Calculated properties

When the transition state for the oxidative addition reaction Mo(CO)5 + CH3CH2I → Mo(C2H5)I(CO)5 in the gas phase (on the singlet potential energy surface) is calculated with ωB97X-D3(BJ), the C···I separation in the bond undergoing cleavage is 2.65 Å, the Mayer bond order of the breaking C–I bond is 0.49, the length of the forming Mo–C bond is 2.84 Å, the Mayer bond order of the developing molybdenum–carbon bond is 0.37, the length of the forming Mo–I bond is 2.85 Å and the Mayer bond order of the developing molybdenum–iodine bond is 0.63. When oxygen vacancy (V_O) in amorphous indium gallium zinc oxide with In:Ga:Zn = 1:3:2 (simulation cell of 168 atoms, sample ID 5) is calculated with HSE06 (relaxed in HSE06) + transition-state theory with r2SCAN prefactors (remark: a learned potential made the glass; not checked against measurements), the lg(D / cm² s⁻¹) at 100 °C, Fermi level at EC, with trapping at charge 0 is -28.1, the lg(D / cm² s⁻¹) at 200 °C, Fermi level at EC, with trapping at charge 0 is -22.2, the lg(D / cm² s⁻¹) at 300 °C, Fermi level at EC, with trapping at charge 0 is -18.4 and the lg(D / cm² s⁻¹) at 400 °C, Fermi level at EC, with trapping at charge 0 is -15.7. We ran harmonic transition-state theory on optB88-vdW//rev-vdW-DF2 on SiBr3N(CH3)2* dissociation into SiBr2N(CH3)2* and Br* on the Si-terminated C49-TiSi2(021) surface (a < c < b) (remark: the same calculation in rev-vdW-DF2 missed its lab check on barriers) and found that its log10(kf/s⁻¹) at 200 °C is 8.2, its log10(kf/s⁻¹) at 300 °C is 8.9, its log10(kf/s⁻¹) at 400 °C is 9.4, its base-10 logarithm of the per-site reverse rate constant in s⁻¹ at 300 °C and unit coverages is -0.4 and its common logarithm of the reaction probability per molecule striking the surface from the gas at 300 °C is -2.2. When the aqueous conversion of [Ge(C2O4)(OH)3(H2O)]⁻ (octahedral, singlet, ligand bound by 2 carboxyl O) to [Ge(C2O4)(OH)3]⁻ (trigonal bipyramidal, singlet, ligand bound by 2 carboxyl O) (balanced by liquid water; ligand, in any protonation state: oxalate) is calculated with ωB97M-V/SMD//B3LYP-D4 with 12 explicit outer waters and a learned potential's vibrations (remark: not checked against measurements; unsure by about 10 kJ/mol), the standard Gibbs free energy change at 25 °C is 5.0 kJ mol⁻¹. When the gas-phase reaction SbH3 → SbH2 + H is calculated with ωB97M-V//PBE0-D3(BJ), the BDE at 298 K is 274.9 kJ mol⁻¹, the G(products) − G(reactants) at 298 K and 1 bar is 240 kJ mol⁻¹, the G(products) − G(reactants) at 500 K and 1 bar is 216 kJ mol⁻¹ and the G(products) − G(reactants) at 700 K and 1 bar is 191 kJ mol⁻¹. We ran DFT (r2SCAN) on a Zn atom (bonded to 4 O; 2.85 Å from the defect) at an O vacancy holding one H (charge +1; as H on metal; the missing O was bonded to 2 In and 1 Ga; nearest metals Ga at 1.9 Å, In at 2.3 Å, In at 2.6 Å, Zn at 2.8 Å and In at 3.1 Å) in amorphous phase of InGaZnO4 (270 K/ps quench) (remark: not checked against measurements; a learned potential made the glass; without the cell's charged background, about 0.2 eV higher per unit of positive charge; with the core hole its sign may differ) and found that its initial-state ΔBE(Zn 1s) vs. the Zn mean in the defect-free film is 0.19 eV and its initial-state zinc 1s core-electron binding energy minus that of the same atom without the defect is 0.12 eV. We ran ωB97M-V/SMD//B3LYP-D4 on B–N bond scission in B(OH)2-NHSiH3, a molecular model of SiBN, via acidic hydrolysis with H3O⁺ in water (3 extra explicit H2O, [etchant] = 1 M, associative pathway) (remark: this method missed its lab check; in ωB97M-V/SMD it lies below a neighboring minimum, so is no barrier from that side) and found that its relative Gibbs energy of TS2 (hydrogen transfer, 25 °C, separated reactants as zero) is 26.6 kJ mol⁻¹. We ran LAK on r2SCAN geometries on an O atom (bonded to 3 Ga; 2.80 Å from the defect) at an O vacancy holding one H (charge +1; as H on metal; the missing O was bonded to 3 Ga; nearest metals Ga at 1.7 Å, Ga at 1.8 Å, Ga at 2.4 Å, Ga at 3.0 Å and Ga at 3.1 Å) in Ga2O3 with an amorphous structure (remark: such values missed their lab check; a learned potential made the glass; includes a lasting rearrangement of the glass) and found that its C_Q (e²qQ/h) of ¹⁷O is 6.06 MHz.